| Formula | Space group | Case | Method | Remark | Result |
|---|---|---|---|---|---|
| Ta<sub>3</sub>ZrW<sub>2</sub> | P4/mmm | uniaxial strain ∥ [001]: +3%, transverse dimensions constant | HSE | - | calculated bandgap 0.0 eV |
| BaPb<sub>2</sub>Te<sub>3</sub> | Immm | - | GGA-PBEsol | - | mean atomic volume 36 Å³ per atom |
| ordered ZnS<sub>0.5</sub>Se<sub>0.5</sub> | Pmn2<sub>1</sub> | - | r²SCAN | without LO-TO splitting | top zone-centre optical mode 315 cm^-1 |
| MnFeO<sub>3</sub> | R3 | - | SevenNet-0 (machine-learned potential) | - | K<sub>0</sub> 116 GPa |